Calculated properties

WP (space group I4_1md, #109) by GGA-PBEsol (remark: without LO-TO splitting) => maximum zone-center phonon frequency (no LO-TO splitting) 450 1/cm
Ga3P2As (space group C222) by GGA-PBEsol => lowest optical phonon frequency at Γ (imaginary shown as negative) 81.03 1/cm, average κL at 300 K 35.41 W/(m K), isotopically pure lattice thermal conductivity κ_pure at 300 K, averaged over x, y and z 36.30 W/(m K)